{"formula": "ordered In0.625Ga0.125Al0.25N", "sg": "Cm", "case": "-3.6% biaxial strain in the (001) plane", "xc": "LAK", "reciprocal of the direction-averaged inverse hole effective mass [m₀]": 0.486}
{"formula": "ordered PbTe0.5S0.5", "sg": "P-4m2", "xc": "GGA-PBE", "remark": "without LO-TO splitting", "highest optical phonon frequency at Γ [cm-1]": 176}